{"compound": "film of Fm-3m PrH2(111) on Ia-3 Lu2O3(110)", "method": "r2SCAN+rVV10", "minimum interfacial distance [Å]": 2.11, "interface dipole (ID) [eV]": 1.14}
{"compound": "Pnma Pt2Ge3(001) on R-3m LaCuO2(01-12)", "method": "r2SCAN+rVV10", "minimum interfacial distance [Å]": 1.89, "interface dipole (ID) [eV]": 1.60}
{"compound": "film of P6422 TaSi2(10-10) on P21/m HfSe3(001)", "method": "r2SCAN+rVV10", "minimum interfacial distance [Å]": 2.61, "interface dipole (ID) [eV]": -1.24}
{"compound": "film of Fd-3m MgCu2(100) on I-42d SiO2(001)", "method": "r2SCAN+rVV10", "minimum interfacial distance [Å]": 1.96, "interface dipole (ID) [eV]": -2.12}
{"compound": "film of Pm-3n Cr3Si(100) on I41/amd ZrSiO4(110)", "method": "r2SCAN+rVV10", "minimum interfacial distance [Å]": 1.93, "interface dipole (ID) [eV]": -0.36}
{"compound": "film of Im-3m Cr(100) on P42/mnm SnO2(110)", "method": "r2SCAN+rVV10", "minimum interfacial distance [Å]": 1.84, "interface dipole (ID) [eV]": -2.18}
{"compound": "film of P63/mmc Pr(0001) on I4/mmm Ca4Bi2O(001)", "method": "r2SCAN+rVV10", "minimum interfacial distance [Å]": 3.53, "interface dipole (ID) [eV]": 0.81}
{"compound": "film of Pm-3m ScRh3(110) on Pnma GdGaO3(001)", "method": "r2SCAN+rVV10", "minimum interfacial distance [Å]": 1.97, "interface dipole (ID) [eV]": -0.34}